Task: estimate the HISS result for substitutional H on an O site (H_O) in amorphous InGaZnO4 quenched at 270 K/ps (remark: a learned potential made the glass; not checked against measurements; leaves out sites that trap nothing; some of its traps are shallow in r2SCAN, and may ionise in a larger cell).
Answer: standard deviation over sites of the Fermi level at which charge states +1 and -1 have equal formation energy 0.41 eV and std. dev. of ε(+1/-1) across sites, each charge state taken after any hop to lower energy 0.35 eV